Simulation summary

compound	case	theory	remark	stable charge across the gap of Si [e]
regular Si-Si bond with added H and F near the interface of SiO2 on Si(001) (model 3)	at a depth of 1.6 Å in the Si from interface 1	TASK	one site in one model; shallow levels aren't counted; its depth differs with its charge	0.00